Calculated properties

| Crystal | Space group | System | Method | Calculated VBM–CBM gap [eV] |
|---|---|---|---|---|
| trigonal ordered Cd₀.₅Mg₀.₅Se | P3m1 | - | LAK | 2.1 |
| orthorhombic RhPd₃ | Pmmm | - | DFT-HSE06 | 0.0 |
| cubic Ta₁₅Ru | Pm-3m | at 10 GPa | DFT-r2SCAN | 0.0 |
| Mg2Al2MnS6 | C2/m | - | DFT-HSE06 | 2.3 |